Calculated properties

| formula | symmetry | theory | remark | mean electron effective mass [electron masses] |
|---|---|---|---|---|
| YKS2 | R-3m | DFT (r2SCAN) | - | 0.57 |
| Nb3TaN4 | Pmm2 | WC | - | 0.46 |
| Li7SbO6 | R3 | DFT (PBEsol) | - | 0.65 |
| SnZrHf2O8 | R3m | DFT (r2SCAN) | doubtful | 1.52 |